CuSr2Ba(11-20) (R-3m, no. 166), 4.3 Å film by MS1 => DOS near EF (about ±0.2 eV) 1.476 states/eV per atom
PtLa2Ba(11-20) (R-3m, no. 166), 6.3 Å film by r2SCAN+SOC => DOS near EF (about ±0.2 eV) 1.796 states/eV per atom
SrBa2O3 (Fddd, no. 70), N-for-O substitution (site 1 of 2), 1 in 12 by TASK (remark: doubtful: differences from other cells or methods may come from unequal k-meshes, smearings or other settings) => highest spin magnetic moment among all atomic sites 0.629 μ_B
PtCoIr2 (P4mm, no. 99) by PBEsol => a 2.690 angstrom, length of lattice vector c 7.426 angstrom
anatase (TiO2), (110) slab, 4.0 Å film by HSE06 => calculated minimum direct band gap 3.443 eV; vs measured: bulk TiO2 (anatase, I41/amd): smallest direct gap 3.5 eV
InTi8(001) (I4/mmm, no. 139), 3.9 Å film by r2SCAN+rVV10 => DOS near EF (about ±0.2 eV) 0.998 states/eV per atom
pyrochlore Sn2La2O7, Hf-for-La substitution, 1 in 8 by r2SCAN => calculated widest DOS gap near the Fermi level EF 3.330 eV, calculated occupied-unoccupied gap 0.000 eV; vs measured: undoped Sn2La2O7 (pyrochlore, Fd-3m): band gap 4.3 eV
Cu8P (I4/mmm, no. 139), neutral P-on-Cu antisite defect (next to 10 Cu and 2 P), 27-atom cell, P-rich by PET-OMAD-S (machine-learned potential) => formation energy E_f 0.0 eV
In3AuSr2 (Cm, no. 8) by HSE03 => DOS near EF (about ±0.4 eV) 0.422 states/eV per atom
Pd12FeTi3 (P-6m2, no. 187), neutral vacancy on the Pd sublattice (next to 2 Fe, 8 Pd and 2 Ti), 48-atom cell by PBEsol (remark: doubtful: the average over energy may be far from the value at the Fermi level itself, and can even change the other way) => DOS near EF (about ±0.4 eV) 0.545 states/eV per atom, spin polarization P close to the Fermi level -20.36 %
Mg2ZnSi (Amm2), (010) surface, 11.7 Å film by HSE06 => work function Φ 4.0 eV
InPd2La2(100) (P4/mbm, no. 127), 3.9 Å film by r2SCAN => γ_surf 1.1 J m⁻²
hexagonal InGdO3, Cd-for-In substitution, 1 in 6 by HSE06 => calculated widest DOS gap near the Fermi level EF 2.579 eV, calculated occupied-unoccupied gap 0.690 eV, net spin magnetisation per cell 41 μ_B, highest spin magnetic moment among all atomic sites 6.939 μ_B
HfCuAl2 (P4/mmm), Zr substituting for Hf, 1 in 8 by rMS-RPBEl => DOS near EF (about ±0.4 eV) 0.373 states/eV per atom
CdZn7S6Se2 (P3m1), neutral Li interstitial, 48-atom cell, from the pure elements by PBEsol => formation energy E_f 0.7 eV
Au9CuIn2 (P4/mmm) by AM05 => DOS near EF (about ±0.4 eV) 0.318 states/eV per atom